Calculated properties

Formula  Symmetry  Functional  Result
RhPt9Zn2  P4/mmm  DFT-r2SCAN  net magnetic moment μ 0.00 μB/atom
Li2Al2CrSbO8  Cm  r2SCAN+U  formation energy from the elements -2.61 eV atom⁻¹